ZrSiC2 (space group P63mc), -2.25% biaxial (0001) strain at constant perpendicular cell length / DFT-r2SCAN / strain energy: 16.81 meV per atom / average in-plane stress (σxx + σyy)/2 (tensile > 0): -9.345 GPa
LaTiTaO6 (space group P-31c), +1% (0001) biaxial strain / DFT-PBEsol / strain energy: 2.501 meV per atom / average in-plane stress (σxx + σyy)/2 (tensile > 0): 2.991 GPa
Pb4CdSTe4 (space group R-3m), +2% uniaxial strain along [1-100] / DFT-r2SCAN / strain energy: 1.641 meV per atom / σ (uniaxial, tension positive): 0.790 GPa
NaH2N (space group P-421m), -0.5% (001) biaxial strain / rVV10 / strain energy: 0.087 meV per atom / average in-plane stress (σxx + σyy)/2 (tensile > 0): -0.286 GPa
LaYTa2O8 (space group P2), +2.4% (001) biaxial strain / DFT-PBEsol / strain energy: 10.34 meV per atom / average in-plane stress (σxx + σyy)/2 (tensile > 0): 5.120 GPa
ZrS2 (space group R-3m), +0.5% biaxial strain in the (0001) plane / rVV10 / strain energy: 0.544 meV per atom / average in-plane stress (σxx + σyy)/2 (tensile > 0): 0.747 GPa
Ac2YTl3Te6 (space group C2/m), -1% (010) biaxial strain / MACE-MPA-0 (machine-learned potential) / strain energy: 1.369 meV per atom / average in-plane stress (σxx + σyy)/2 (tensile > 0): -0.566 GPa
VPd3 (space group Pm-3m), under uniaxial strain of +2.25% in the [111] direction / HISS (remark: not the ground state; doubtful) / strain energy: 13.14 meV per atom / σ (uniaxial, tension positive): 3.157 GPa
YSc5AlN7 (space group R3m), under uniaxial strain of -1% in the [1-100] direction / MACE-MPA-0 (machine-learned potential) / strain energy: 1.226 meV per atom / σ (uniaxial, tension positive): -3.434 GPa
CuAu-ordered GaAlAs2 (space group P-4m2), -1.5% biaxial strain in the (100) plane / DFT (LDA) / strain energy: 4.941 meV per atom / average in-plane stress (σxx + σyy)/2 (tensile > 0): -2.376 GPa
ordered BeSnP0.5As1.5 (space group C2), +1.5% (001) biaxial strain / rMS-RPBEl / strain energy: 4.075 meV per atom / average in-plane stress (σxx + σyy)/2 (tensile > 0): 1.962 GPa
ordered Hg0.75Zn0.25S0.25Te0.75 (space group R3m), -1.2% (11-20) biaxial strain / DFT-r2SCAN / strain energy: 1.074 meV per atom / average in-plane stress (σxx + σyy)/2 (tensile > 0): -0.698 GPa
CaMg2Sb2 (space group P-3m1), under uniaxial strain of +1.5% in the [11-20] direction / SG4 / strain energy: 1.253 meV per atom / σ (uniaxial, tension positive): 0.979 GPa
CsAuCdSe2 (space group Cmme), +1.5% (001) biaxial strain / DFT-r2SCAN / strain energy: 1.002 meV per atom / average in-plane stress (σxx + σyy)/2 (tensile > 0): 0.332 GPa
δ-WN, +2.25% [0001]/[1-100] shear strain / PET-OMat-S (machine-learned potential) / strain energy: 1.073 meV per atom / τ: 1.729 GPa
cubic AlN (space group F-43m), under uniaxial strain of +0.75% in the [111] direction / SOGGA / strain energy: 0.723 meV per atom / σ (uniaxial, tension positive): 3.090 GPa